Computed values

DFT (PBEsol) gives InGa3As3Bi in #38 (external pressure of 1 GPa) a mean atomic volume of 25.7 Å3/atom.
WC predicts that Rb2HgCrF6 in Fm-3m has a net magnetic moment μ of 0.23 μB per atom.
r2SCAN+rVV10 predicts that FeNi in #123 has a mean density of states in a window of roughly ±0.2 eV centred on EF of 0.912 states/eV per atom, a spin polarisation near the Fermi level of -70.66 % and a largest local magnetic moment (spin contribution) of 2.772 Bohr magnetons. Measurements on Fe0.5Ni0.5 (alloy, Fm-3m) find an ordered moment of 2.54 μB (single crystal, for Fe, 300 K, disordered, neutron scattering).
rev-vdW-DF2 predicts that AlB3N2As2 in Pmm2 (at 2 GPa) has a hole conductivity effective mass (directional harmonic mean) of 0.277 m_0.